DFT results

HfZr2 (P6/mmm), neutral native hafnium interstitial, 36-atom cell
functional: DFT-r2SCAN
maximum host-atom displacement Δr_max: 1.171 Å

ScPbIO6 (P312), neutral Sc interstitial, 27-atom cell
functional: DFT-r2SCAN
maximum host-atom displacement Δr_max: 0.462 Å

Y6Sb5Se (C2/m), neutral nitrogen interstitial, 36-atom cell
functional: DFT-r2SCAN
maximum host-atom displacement Δr_max: 0.492 Å

Ir3B2 (Fdd2), neutral He interstitial, 30-atom cell
functional: DFT-r2SCAN
maximum host-atom displacement Δr_max: 0.162 Å

Ti2AlN (R3m), neutral Al interstitial, 28-atom cell
functional: DFT-r2SCAN
maximum host-atom displacement Δr_max: 1.441 Å

BaRhBiO6 (P312), neutral native rhodium interstitial, 27-atom cell
functional: DFT-r2SCAN
maximum host-atom displacement Δr_max: 0.358 Å

ScPdSi (P31m), neutral native scandium interstitial, 27-atom cell
functional: DFT-r2SCAN
maximum host-atom displacement Δr_max: 1.648 Å

TiCu2Ge (P4/mmm), neutral oxygen interstitial, 32-atom cell
functional: DFT-r2SCAN
maximum host-atom displacement Δr_max: 0.251 Å

Ba3Mg2Zn (P4/mmm), neutral native zinc interstitial, 24-atom cell
functional: DFT-r2SCAN
maximum host-atom displacement Δr_max: 0.702 Å

La8AsTe4S3 (R-3m), neutral As interstitial, 32-atom cell
functional: DFT-r2SCAN
maximum host-atom displacement Δr_max: 0.354 Å

WMo2VTe8 (P-6m2), neutral hydrogen interstitial, 36-atom cell
functional: r2SCAN+rVV10
maximum host-atom displacement Δr_max: 0.112 Å

Co3GaGe2 (P6/mmm), neutral oxygen interstitial, 36-atom cell
functional: DFT-r2SCAN
remark: doubtful
maximum host-atom displacement Δr_max: 0.524 Å